Calculated properties

Cu2MgS2Se2Sn (C2, monoclinic) by HSE06 => CBM effective mass 0.17 mₑ
H2Ba2SOI2 (Cm) by rVV10 => CBM effective mass 0.80 mₑ
AsBrZn2 (I-42d, tetragonal) by optPBE-vdW => CBM effective mass 0.10 mₑ
HfSi5C6 (R3) by LAK => CBM effective mass 0.47 mₑ
Cd2Si2PSb3 (C2) by PBEsol => CBM effective mass 0.06 mₑ
Cl2F4InTl (C2/m, monoclinic) by r2SCAN => CBM effective mass 0.56 mₑ
CsHIRb3Te (Imm2, orthorhombic) by PBEsol+D3(BJ) => CBM effective mass 0.40 mₑ
Sr2SF2 (I4/mmm) by MGGAC => CBM effective mass 0.81 mₑ
Sc2Se4Sn (R-3m, rhombohedral) by r2SCAN => CBM effective mass 1.02 mₑ
SnPt2S6 (C2/m) by HSE06+D3(BJ) => CBM effective mass 0.53 mₑ
BPSi2 (I-42d, tetragonal) by PBEsol (remark: doubtful: the gap is so narrow that the bands may be inverted) => CBM effective mass 0.29 mₑ
Cd4Se2Te3Zn (Imm2, orthorhombic) by r2SCAN+rVV10 => CBM effective mass 0.09 mₑ
CaCoH6Li (F-43m, cubic) by M11-L => CBM effective mass 0.85 mₑ
Zn2Al2Se5 (P-3m1) by r2SCAN+D3(BJ) => CBM effective mass 0.30 mₑ
Br3I2In4Tl (Imm2, orthorhombic) by r2SCAN (remark: doubtful) => CBM effective mass 0.29 mₑ
InAl3As4 (Pm), on the lattice of InAl3P4 by PBEsol (remark: doubtful) => CBM effective mass 0.30 mₑ
MgO6Sb2 (P-31m, trigonal) by r2SCAN+D3(BJ)-ATM => CBM effective mass 0.33 mₑ
Se2TeZn3 (Imm2, orthorhombic) by LDA => CBM effective mass 0.09 mₑ
AlNbO4 (Pnc2, orthorhombic) by TASK (remark: doubtful) => CBM effective mass 3.55 mₑ
Cu2CdSiSeTe3 (Cm) by r2SCAN (remark: doubtful) => CBM effective mass 0.10 mₑ
BeMg3STe3 (R3m, rhombohedral) by PBEsol => CBM effective mass 0.23 mₑ
Ba5Se4Te (Immm, orthorhombic) by r2SCAN (remark: doubtful) => CBM effective mass 0.42 mₑ
MgCd3Te3Se (R3m) by r2SCAN => CBM effective mass 0.13 mₑ
BaCa2S3 (P-3m1, trigonal) by GLLB-SC => CBM effective mass 0.47 mₑ
CrS4Se2W2 (P3m1, trigonal) by TASK => CBM effective mass 1.48 mₑ
BaMgSe2 (P63/mmc) by r2SCAN (remark: doubtful: two programs disagree under PBEsol) => CBM effective mass 0.65 mₑ
AsHgKSr (F-43m, cubic) by PBEsol => CBM effective mass 0.18 mₑ
B2BaCaO6Sr (Cm, monoclinic) by r2SCAN => CBM effective mass 0.63 mₑ
Au2S3SeSiSr (P1, triclinic) by HSE06 => CBM effective mass 0.31 mₑ
AsBa2BiLi2 (P-6m2, hexagonal) by PBEsol+D3(BJ) => CBM effective mass 0.29 mₑ
AgAuF8Na2 (Fmmm, orthorhombic) by r2SCAN+D3(BJ) (remark: doubtful) => CBM effective mass 2.23 mₑ
BeAu2SiSe4 (I-42m) by r2SCAN (remark: doubtful: the gap is so narrow that the bands may be inverted) => CBM effective mass 0.06 mₑ